First-principles data

r2SCAN meta-GGA run on Y2AuAl2 (C2/m) finished: reflectance (450 nm) = 44 %, reflectance (550 nm) = 49 %, reflectance (633 nm) = 51 %, reflectance (650 nm) = 53 %
r2SCAN meta-GGA run on ZnRh₃Ta₂ (#164) finished: reflectance (450 nm) = 51 %, reflectance (550 nm) = 47 %, reflectance (633 nm) = 50 %, reflectance (650 nm) = 51 %
r2SCAN meta-GGA run on Zn₄Cu₃Ca₂ (#69) finished: reflectance (450 nm) = 70 %, reflectance (550 nm) = 70 %, reflectance (633 nm) = 70 %, reflectance (650 nm) = 70 %
r2SCAN meta-GGA run on Sc3Cu4Ge2Si2 (Immm) finished: reflectance (450 nm) = 50 %, reflectance (550 nm) = 50 %, reflectance (633 nm) = 50 %, reflectance (650 nm) = 50 %
r²SCAN+rVV10 run on SnInSb (#156) finished: reflectance (450 nm) = 81 %, reflectance (550 nm) = 79 %, reflectance (633 nm) = 80 %, reflectance (650 nm) = 80 %
r2SCAN meta-GGA run on Ga₄PdSc (#63) finished: reflectance (450 nm) = 62 %, reflectance (550 nm) = 64 %, reflectance (633 nm) = 63 %, reflectance (650 nm) = 63 %
r2SCAN meta-GGA run on NiGeAs₄ (#14) finished: reflectance (450 nm) = 59 %, reflectance (550 nm) = 58 %, reflectance (633 nm) = 57 %, reflectance (650 nm) = 56 %
r²SCAN+rVV10 run on La₅CTe₄ (#79) finished: reflectance (450 nm) = 26 %, reflectance (550 nm) = 24 %, reflectance (633 nm) = 23 %, reflectance (650 nm) = 23 %
r2SCAN meta-GGA run on Y2HfNiCu2Al3 (Amm2) finished: reflectance (450 nm) = 51 %, reflectance (550 nm) = 52 %, reflectance (633 nm) = 52 %, reflectance (650 nm) = 53 %
r2SCAN meta-GGA run on Hf2ZrTiN (P4/mmm) finished: reflectance (450 nm) = 52 %, reflectance (550 nm) = 52 %, reflectance (633 nm) = 53 %, reflectance (650 nm) = 53 %
r2SCAN meta-GGA run on Ni₂GeTe (#59) finished: reflectance (450 nm) = 37 %, reflectance (550 nm) = 56 %, reflectance (633 nm) = 63 %, reflectance (650 nm) = 64 %
r²SCAN+rVV10 run on UNI (#129) finished: reflectance (450 nm) = 23 %, reflectance (550 nm) = 17 %, reflectance (633 nm) = 23 %, reflectance (650 nm) = 22 %
r2SCAN meta-GGA run on Sc5MgIr6 (Immm) finished: reflectance (450 nm) = 34 %, reflectance (550 nm) = 57 %, reflectance (633 nm) = 65 %, reflectance (650 nm) = 66 %
r2SCAN meta-GGA run on Ga₄Zn₂Ag₂Mg₃ (#164) finished: reflectance (450 nm) = 69 %, reflectance (550 nm) = 70 %, reflectance (633 nm) = 65 %, reflectance (650 nm) = 65 %
r2SCAN meta-GGA run on MgAu6Zn8 (R-3) finished: reflectance (450 nm) = 63 %, reflectance (550 nm) = 59 %, reflectance (633 nm) = 59 %, reflectance (650 nm) = 60 %
r2SCAN meta-GGA run on Ga₂BaGe₂ (#164) finished: reflectance (450 nm) = 53 %, reflectance (550 nm) = 44 %, reflectance (633 nm) = 42 %, reflectance (650 nm) = 42 %
r2SCAN meta-GGA run on FeZr₃Sc₃Sb₂ (#189) finished: reflectance (450 nm) = 43 %, reflectance (550 nm) = 43 %, reflectance (633 nm) = 51 %, reflectance (650 nm) = 51 %
r2SCAN meta-GGA run on Pd4Cu2Ag (R-3m) finished: reflectance (450 nm) = 57 %, reflectance (550 nm) = 60 %, reflectance (633 nm) = 63 %, reflectance (650 nm) = 64 %
r2SCAN meta-GGA run on ScYAs₂ (#166) finished: reflectance (450 nm) = 38 %, reflectance (550 nm) = 39 %, reflectance (633 nm) = 40 %, reflectance (650 nm) = 40 %
r2SCAN meta-GGA run on Ir₇Y₄Si₆ (#229) finished: reflectance (450 nm) = 51 %, reflectance (550 nm) = 49 %, reflectance (633 nm) = 44 %, reflectance (650 nm) = 44 %
r2SCAN meta-GGA run on ZnPt₃Sc₄ (#166) finished: reflectance (450 nm) = 24 %, reflectance (550 nm) = 42 %, reflectance (633 nm) = 58 %, reflectance (650 nm) = 60 %
r2SCAN meta-GGA run on Sc8InS4 (I4/m) finished: reflectance (450 nm) = 42 %, reflectance (550 nm) = 44 %, reflectance (633 nm) = 45 %, reflectance (650 nm) = 46 %
r2SCAN meta-GGA run on SnGa₇ (#139) finished: reflectance (450 nm) = 92 %, reflectance (550 nm) = 91 %, reflectance (633 nm) = 91 %, reflectance (650 nm) = 91 %
r2SCAN meta-GGA run on Pt₃RhTi₄ (#6) finished: reflectance (450 nm) = 54 %, reflectance (550 nm) = 51 %, reflectance (633 nm) = 52 %, reflectance (650 nm) = 52 %